First-principles data

Calculations on Zn3Ge3N4 (P1, #1) with DFT (r2SCAN) yield a total magnetic moment per atom of 0.00 Bohr magnetons per atom. With DFT (r2SCAN), we obtain for Ca2Cu2O5 (Pna21, #33) a total magnetic moment per atom of 0.00 Bohr magnetons per atom. Calculations on ScMoFeRu3Ga2 (Cmme) with DFT-PBEsol yield a shear modulus of 90 GPa and an E-modulus of 236 GPa. Calculations on PbAlF7 (P21) with DFT (r2SCAN) yield a first-stage gravimetric F2 release capacity of 5.2 %.